Task: estimate the r2SCAN result for Sc4InN5 in I4/mmm.
Answer: cell volume per atom 13 Å³ per atom